Simulation summary

$\mathrm{Si_{i}}$ in alpha-gallium(III) oxide [No. 167] (net charge +4 e) was studied in hybrid DFT (HSE06), where its on-site force constant of Si (softest direction) equals 28.5 eV/Å², its on-site force constant of Si (intermediate direction) equals 28.5 eV/Å² and its on-site force constant of Si (stiffest direction) equals 41.2 eV/Å².